Relaxed structures from a DFT study of interstitial H near the interface of Si3N4 on the polar faces of GaN

They can include metastable forms and reference structures, such as a clean host or a free molecule. Learned potentials proposed many of the starting structures, and made any amorphous part.

A periodic cell (Ga150H43N292Si100, net moment 1 μB), relaxed in HSE06:
585
Lattice="11.0371 11.4701 0 -11.9201 11.4701 0 -0.2932 -0.2245 23.9293" pbc="T T T"
H -4.233 10.3 0.023
H 7.242 10.301 0.021
N -1.758 12.702 0.445
N 9.721 12.702 0.443
N 0.03 6.63 0.538
N -0.411 18.1 0.537
N -2.294 4.406 0.682
N -2.736 15.875 0.682
N 0.763 3.567 0.832
N 2.166 8.858 0.837
N -0.94 9.636 0.791
N -7.174 11.088 0.776
N 4.304 11.088 0.775
N -4.925 13.435 0.817
N 6.553 13.436 0.814
N -8.08 14.184 0.836
N 3.399 14.184 0.836
N 0.322 15.036 0.833
N -5.788 16.451 0.76
N 5.691 16.452 0.761
N 1.726 20.328 0.836
N -1.381 21.106 0.788
N 3.056 5.777 0.883
N -3.172 7.359 0.928
N -6.212 8.079 0.9
N 5.265 8.079 0.898
N -10.233 11.903 0.857
N 1.245 11.903 0.86
N 2.616 17.247 0.883
N -3.615 18.827 0.926
N -4.06 10.402 1.011
N 7.417 10.403 1.008
Ga -2.247 10.972 1.32
Ga 9.231 10.972 1.316
Ga -3.18 13.97 1.253
Ga 8.298 13.971 1.251
Ga -1.785 19.31 1.348
Ga 0.405 1.682 1.358
Ga -0.526 4.876 1.413
Ga 4.754 6.261 1.416
Ga 1.781 7.03 1.367
Ga -1.343 7.841 1.351
Ga 0.841 10.183 1.395
Ga 6.088 11.742 1.448
Ga -0.038 13.152 1.361
Ga -6.228 14.644 1.409
Ga 5.25 14.644 1.409
Ga -0.968 16.345 1.412
Ga 4.313 17.732 1.417
Ga 1.34 18.5 1.365
Ga 0.4 21.653 1.392
Ga 2.583 4.083 1.465
Ga -3.632 5.562 1.456
Ga -7.561 9.338 1.495
Ga 3.917 9.339 1.493
Ga -5.39 11.741 1.45
Ga -8.543 12.372 1.453
Ga 2.935 12.372 1.453
Ga 2.142 15.553 1.465
Ga -4.074 17.031 1.455
Ga -4.478 8.615 1.564
Ga 6.999 8.615 1.559
N 0.356 1.744 3.335
N -0.511 4.834 3.335
N -1.373 7.847 3.314
N -2.259 10.939 3.3
N 9.219 10.94 3.295
N -0.087 13.213 3.338
N -3.122 13.975 3.271
N 8.355 13.978 3.268
N -0.953 16.301 3.333
N -1.814 19.316 3.31
N 2.57 4.001 3.408
N -3.603 5.551 3.377
N 4.816 6.316 3.386
N 1.691 7.09 3.353
N -7.569 9.364 3.414
N 3.909 9.365 3.412
N 0.814 10.123 3.367
N -5.388 11.665 3.403
N 6.091 11.667 3.4
N -8.444 12.418 3.405
N 3.035 12.418 3.405
N -6.267 14.732 3.369
N 5.212 14.732 3.369
N 2.128 15.471 3.408
N -4.045 17.018 3.376
N 4.375 17.787 3.387
N 1.251 18.561 3.351
N 0.373 21.593 3.364
N -4.476 8.613 3.467
N 7.002 8.613 3.462
Ga 0.802 3.511 3.997
Ga -2.267 4.27 3.98
Ga 3.024 5.806 3.979
Ga -0.052 6.601 4.017
Ga -3.127 7.335 4.018
Ga 2.122 8.862 4.023
Ga -0.949 9.647 3.978
Ga -4.023 10.428 4.009
Ga 7.455 10.428 4.003
Ga -10.238 11.922 3.984
Ga 1.241 11.922 3.985
Ga -1.829 12.707 3.993
Ga 9.65 12.711 3.986
Ga -4.908 13.466 3.956
Ga 6.571 13.467 3.955
Ga -8.019 14.204 4.028
Ga 3.46 14.204 4.028
Ga 0.361 14.98 3.997
Ga -2.709 15.738 3.98
Ga -5.817 16.5 4.02
Ga 5.662 16.5 4.021
Ga 2.583 17.276 3.979
Ga -0.492 18.069 4.011
Ga -3.57 18.803 4.013
Ga 1.68 20.332 4.023
Ga -1.39 21.117 3.972
Ga -6.25 8.084 4.06
Ga 5.228 8.083 4.056
Ga -7.135 11.157 4.058
Ga 4.344 11.158 4.057
N -1.385 1.23 5.947
N -2.264 4.277 5.932
N 3.022 5.805 5.946
N -0.951 9.646 5.938
N -4.913 13.456 5.929
N 6.566 13.457 5.929
N -2.705 15.744 5.932
N 2.581 17.274 5.946
N -1.393 21.116 5.93
N 0.809 3.512 5.952
N -5.363 5.032 5.962
N -0.066 6.582 5.963
N -3.136 7.344 5.959
N -6.253 8.095 5.993
N 5.225 8.094 5.989
N -9.35 8.874 5.972
N 2.13 8.874 5.971
N -4.025 10.413 5.961
N 7.453 10.413 5.954
N -7.136 11.158 6.001
N 4.344 11.158 6
N -10.234 11.926 5.96
N 1.247 11.927 5.96
N -1.827 12.693 5.957
N -8.019 14.211 5.978
N 3.461 14.212 5.978
N 0.368 14.979 5.953
N -5.805 16.501 5.962
N -0.504 18.047 5.955
N -3.578 18.811 5.952
Ga 0.38 1.732 6.62
Ga -2.716 2.494 6.583
Ga 2.577 4.024 6.597
Ga -0.499 4.789 6.591
Ga -3.594 5.553 6.565
Ga 4.783 6.298 6.598
Ga 1.712 7.084 6.593
Ga -1.376 7.877 6.602
Ga -4.475 8.624 6.578
Ga 7.003 8.623 6.57
Ga -7.586 9.37 6.614
Ga 3.895 9.37 6.612
Ga -10.674 10.15 6.62
Ga 0.809 10.15 6.619
Ga -2.263 10.911 6.611
Ga 9.216 10.918 6.593
Ga -5.361 11.678 6.599
Ga 6.12 11.678 6.599
Ga -8.476 12.434 6.621
Ga 3.005 12.434 6.621
Ga -0.061 13.2 6.622
Ga -3.158 13.962 6.584
Ga -6.247 14.712 6.591
Ga 5.233 14.713 6.591
Ga 2.136 15.493 6.598
Ga -0.94 16.257 6.59
Ga -4.036 17.021 6.563
Ga 4.342 17.768 6.599
Ga 1.271 18.553 6.593
Ga -1.815 19.342 6.586
N -2.722 2.504 8.536
N -0.487 4.791 8.543
N -3.6 5.567 8.502
N -6.69 6.287 8.547
N 4.787 6.286 8.546
N 1.717 7.087 8.535
N -4.484 8.627 8.522
N 6.988 8.622 8.511
N 9.216 10.938 8.542
N -3.162 13.966 8.538
N -6.254 14.705 8.543
N 5.225 14.707 8.543
N -0.928 16.255 8.543
N -4.041 17.032 8.502
N 1.278 18.556 8.536
N -1.8 19.352 8.526
N 0.391 1.732 8.594
N 2.578 4.019 8.556
N -1.371 7.903 8.552
N -7.59 9.355 8.553
N 3.891 9.356 8.553
N -10.673 10.145 8.594
N 0.815 10.146 8.59
N -2.265 10.908 8.572
N -5.373 11.664 8.561
N 6.108 11.663 8.563
N -8.476 12.434 8.577
N 3.005 12.435 8.577
N -0.053 13.196 8.595
N 2.136 15.488 8.557
Ga -2.274 4.304 9.129
Ga -0.054 6.601 9.139
Ga -3.146 7.355 9.122
Ga -6.246 8.081 9.141
Ga 5.232 8.08 9.139
Ga -2.715 15.768 9.128
Ga -0.491 18.064 9.136
Ga -3.582 18.823 9.115
Ga -1.391 1.238 9.19
Ga 0.835 3.516 9.238
Ga -5.351 5.016 9.157
Ga 3.013 5.799 9.199
Ga -9.35 8.858 9.223
Ga 2.133 8.858 9.22
Ga -4.037 10.397 9.189
Ga 7.452 10.395 9.185
Ga -7.16 11.14 9.177
Ga 4.321 11.14 9.177
Ga -1.834 12.697 9.193
Ga -4.928 13.448 9.188
Ga 6.552 13.449 9.187
Ga -8.024 14.219 9.213
Ga 3.456 14.219 9.215
Ga 0.393 14.981 9.239
Ga -5.793 16.485 9.156
Ga 2.573 17.269 9.2
Ga -0.933 9.678 9.283
Ga -10.217 11.909 9.281
Ga 1.265 11.91 9.279
Ga -1.395 21.145 9.275
H -3.071 20.638 10.145
N -3.134 7.374 11.037
N -3.579 18.829 11.049
N -1.416 1.242 11.132
N -2.279 4.339 11.053
N -5.337 4.983 11.109
N 3.005 5.802 11.146
N -0.06 6.633 11.059
N -6.23 8.042 11.079
N 5.245 8.043 11.078
N -7.196 11.089 11.113
N 4.276 11.09 11.115
N -1.857 12.71 11.133
N -2.72 15.804 11.054
N -5.781 16.448 11.109
N 2.564 17.272 11.147
N -0.501 18.104 11.058
N 0.83 3.528 11.235
N -9.33 8.832 11.181
N 2.145 8.831 11.178
N -4.049 10.391 11.16
N 7.416 10.405 11.18
N -4.927 13.429 11.156
N 6.55 13.435 11.156
N -8.024 14.226 11.169
N 3.454 14.226 11.171
N 0.388 14.998 11.235
N -0.925 9.739 11.318
N -10.197 11.899 11.261
N 1.273 11.894 11.258
N -1.345 21.221 11.356
Ga -2.705 2.564 11.698
Ga -0.517 4.865 11.652
Ga -3.606 5.62 11.716
Ga -6.68 6.248 11.708
Ga 4.797 6.246 11.707
Ga -1.388 7.893 11.733
Ga -4.479 8.582 11.706
Ga 6.991 8.582 11.714
Ga -7.544 9.277 11.748
Ga 3.929 9.278 11.747
Ga -5.442 11.625 11.718
Ga 6.023 11.638 11.725
Ga -3.145 14.028 11.698
Ga -0.959 16.336 11.652
Ga -4.053 17.073 11.724
Ga -1.821 19.364 11.746
Ga 0.355 1.711 11.843
Ga 1.674 7.05 11.817
Ga -0.089 13.181 11.844
Ga -6.255 14.682 11.774
Ga 5.223 14.688 11.774
Ga 1.234 18.522 11.818
Ga 2.605 4.051 11.922
Ga -2.35 10.998 11.862
Ga 9.129 11.007 11.881
Ga -8.426 12.433 11.858
Ga 3.043 12.431 11.86
Ga 2.163 15.522 11.923
Ga -10.533 10.11 12.021
Ga 0.928 10.103 12.005
H 0.211 1.518 13.387
H -8.17 12.583 13.443
H 3.29 12.58 13.444
H -0.228 12.99 13.388
N -2.532 2.947 13.55
N -0.681 5.194 13.587
N -3.393 5.768 13.632
N -6.461 6.088 13.604
N 5.016 6.087 13.604
N -1.485 7.809 13.63
N -4.496 8.269 13.596
N 6.98 8.264 13.599
N -5.811 11.477 13.552
N 5.662 11.486 13.559
N -2.97 14.414 13.55
N -1.12 16.661 13.588
N -3.836 17.231 13.637
N -1.929 19.273 13.638
N 1.397 7.127 13.74
N -7.419 8.668 13.743
N 4.056 8.668 13.743
N 0.955 18.6 13.742
N 2.95 4.271 13.8
N 2.507 15.743 13.802
N -2.893 11.465 13.94
N 8.584 11.469 13.945
N -6.344 14.593 13.873
N 5.134 14.596 13.875
H -0.014 4.531 14.009
N -9.901 9.813 13.968
N 1.566 9.81 13.96
H -0.454 15.998 14.008
Si -2.321 4.568 14.079
H -7.212 9.601 14.127
H 4.264 9.601 14.127
H -5.374 14.847 14.091
H 6.103 14.85 14.092
Si -2.76 16.034 14.081
Si -3.079 7.408 14.151
Si -5.983 7.597 14.195
Si 5.492 7.596 14.197
Si -3.523 18.872 14.155
Si -0.221 6.83 14.265
Si -0.661 18.297 14.269
Si -7.368 16.106 14.361
Si 4.11 16.109 14.362
H 0.456 2.652 14.464
Si 2.381 8.333 14.482
H -2.155 10.97 14.488
H 9.321 10.974 14.495
H 0.016 14.12 14.466
Si 1.943 19.802 14.485
Si -4.517 11.177 14.624
Si 6.959 11.183 14.627
Si -6.312 12.801 14.585
Si 5.167 12.809 14.594
Si -3.077 13.181 14.715
Si 8.401 13.187 14.718
N 0.558 3.395 15.158
N 0.117 14.863 15.16
Si 2.179 3.907 15.272
Si -10.576 10.593 15.26
Si 0.9 10.593 15.256
N -4.657 12.841 15.287
N 6.822 12.846 15.293
Si 1.737 15.377 15.274
N -10.394 12.27 15.512
N 1.085 12.269 15.512
N -2.269 4.319 15.744
N -0.801 10.643 15.679
N -2.709 15.787 15.746
N -1.242 22.113 15.68
N -8.551 14.208 15.848
N 2.928 14.208 15.849
N -1.371 1.834 15.91
N -5.785 7.642 15.906
N 5.691 7.642 15.907
N -3.011 7.85 15.858
N -4.889 10.17 15.927
N 6.588 10.171 15.927
N -7.258 11.933 15.905
N 4.22 11.935 15.909
N -1.813 13.302 15.909
N -3.455 19.317 15.86
N -0.392 6.78 16.014
N -0.833 18.248 16.017
N -7.219 16.296 16.091
N 4.259 16.298 16.093
Si -0.859 3.457 16.173
N -8.672 8.035 16.174
N 2.805 8.037 16.171
Si -1.3 14.924 16.174
Si -0.093 0.8 16.284
Si -0.535 12.27 16.283
Si -8.894 12.646 16.281
Si 2.583 12.646 16.283
H -2.431 5.105 16.358
N 1.949 5.25 16.404
Si -4.441 8.583 16.438
Si 7.035 8.583 16.438
H -2.872 16.574 16.359
N 1.507 16.72 16.406
Si -1.673 7.577 16.898
Si -7.1 7.924 16.902
Si 4.376 7.924 16.901
N -10.188 10.021 16.898
N 1.29 10.022 16.896
Si -6.204 10.862 16.918
Si 5.273 10.862 16.92
Si -2.116 19.046 16.9
Si -7.387 14.806 16.985
Si 4.091 14.807 16.987
H -5.508 13.515 17.066
H 5.972 13.518 17.069
Si 3.444 5.389 17.205
Si 0.492 5.747 17.155
Si 3.001 16.861 17.207
Si 0.05 17.215 17.157
Si -0.362 10.193 17.299
Si -0.803 21.663 17.3
N -7.231 9.573 17.523
N 4.246 9.573 17.523
N -0.409 4.21 17.614
Si -8.965 9.158 17.599
Si 2.512 9.159 17.598
N -0.85 15.678 17.616
N -6.234 13.818 17.719
N 5.245 13.821 17.721
H -4.666 6.047 17.844
H -5.108 17.517 17.844
N -1.175 8.909 17.936
N -9.328 12.823 17.926
N 2.148 12.824 17.927
N -1.618 20.379 17.937
N -0.141 0.309 18.004
N -0.583 11.779 18.004
N -2.077 6.427 18.091
N 4.062 6.695 18.102
N -2.518 17.896 18.093
N 3.622 18.165 18.103
N 3.5 3.999 18.205
N -4.394 8.765 18.152
N 7.083 8.765 18.152
N -5.075 11.586 18.174
N 6.403 11.586 18.175
N 3.057 15.47 18.206
H -9.873 12.082 18.337
H 1.6 12.085 18.337
N 0.604 6.744 18.586
N 0.163 18.213 18.588
H -3.179 13.61 18.684
H 8.299 13.611 18.684
Si -3.547 5.988 18.799
Si -3.989 17.458 18.8
Si -4.11 10.357 18.877
Si 7.368 10.358 18.877
Si -9.242 14.194 18.941
Si 2.236 14.195 18.942
N -1.824 2.205 19.12
Si -1.414 3.887 19.051
N -2.266 13.675 19.121
Si -1.856 15.356 19.052
Si -6.019 12.743 19.152
Si 5.459 12.744 19.153
N -3.12 4.423 19.341
N -9.366 8.841 19.333
N 2.112 8.842 19.332
N -3.562 15.893 19.342
Si -1.11 0.681 19.42
Si -0.909 6.51 19.376
Si -1.552 12.151 19.42
Si -1.35 17.979 19.377
N -2.5 10.669 19.496
N 8.979 10.669 19.496
Si -1.369 9.293 19.636
Si -1.811 20.764 19.636
Si -4.974 8.121 19.717
Si 6.504 8.121 19.717
Si 4.278 6.273 19.822
Si 3.837 17.743 19.823
Si 1.604 7.261 19.935
Si 1.163 18.731 19.936
N 1.307 3.027 19.969
N -6.939 11.397 19.953
N 4.539 11.397 19.953
N 0.866 14.497 19.97
N -0.544 4.975 20.076
N -8.097 13.755 20.118
N 3.383 13.755 20.117
N -0.986 16.444 20.077
N -3.979 6.856 20.248
N -6.492 16.369 20.177
N 4.988 16.369 20.178
N -4.421 18.326 20.248
N 2.566 5.857 20.269
N -1.581 7.771 20.317
N -6.581 7.921 20.269
N 4.897 7.921 20.268
N -4.836 9.749 20.316
N 6.642 9.749 20.315
N 2.125 17.328 20.27
N -2.023 19.241 20.318
Si -4.366 4.042 20.438
N -5.519 13.946 20.363
N 5.961 13.946 20.364
Si -4.808 15.512 20.438
N -9.778 11.786 20.504
N 1.701 11.786 20.504
Si 1.129 4.655 20.612
N -0.024 9.887 20.583
Si -9.757 10.059 20.573
Si 1.721 10.06 20.573
Si 0.688 16.125 20.613
N -0.465 21.357 20.583
Si -6.693 9.736 20.8
Si 4.785 9.736 20.799
Si -8.144 12.195 20.8
Si 3.335 12.195 20.8
Si -7.021 14.829 20.757
Si 4.459 14.829 20.757
N -0.485 0.932 21.137
Si 1.135 1.597 21.053
H -0.381 10.698 21.1
N -0.926 12.401 21.138
Si 0.693 13.067 21.053
H -0.822 22.169 21.099
Si -2.785 7.368 21.468
N 0.697 7.358 21.547
H 0.151 8.218 21.496
Si -3.227 18.839 21.468
N 0.255 18.828 21.547
H -0.29 19.687 21.497
N -8.335 9.884 21.666
N 3.143 9.884 21.666
Si -4.214 10.087 21.914
Si 7.265 10.088 21.913
N -4.113 4.299 22.174
N -3.547 11.744 22.152
N 7.932 11.744 22.151
N -4.555 15.768 22.174
N 0.775 4.826 22.32
N -3.278 8.737 22.321
N 8.2 8.737 22.321
N 0.334 16.296 22.321
N -1.932 6.022 22.359
N -5.945 10.144 22.399
N 5.533 10.144 22.398
N -7.401 15.097 22.413
N 4.078 15.097 22.414
N -2.374 17.492 22.36
Si -1.669 1.253 22.505
N 1.678 2.299 22.537
N -1.355 3.029 22.523
H -4.349 12.287 22.486
H 7.129 12.288 22.484
N -7.844 12.404 22.475
N 3.634 12.404 22.474
Si -2.11 12.723 22.506
N 1.236 13.768 22.538
N -1.797 14.498 22.524
H -5.99 6.113 22.562
H 5.489 6.112 22.562
Si -0.167 6.231 22.642
Si -0.609 17.7 22.642
Si -2.507 4.393 22.837
Si -2.949 15.862 22.837
Si -6.133 16.186 22.939
Si 5.346 16.186 22.94
Si 0.381 3.349 23.04
Si -7.423 10.824 22.955
Si 4.056 10.824 22.954
Si -8.492 13.871 23.045
Si 2.987 13.871 23.045
Si -0.061 14.818 23.041
H 1.928 8.635 23.747
H -1.302 9.396 23.701
H 1.489 20.106 23.745
H -1.743 20.866 23.698
H -3.516 7.294 23.849
H -6.465 7.908 23.812
H 5.011 7.907 23.81
H -3.958 18.761 23.847
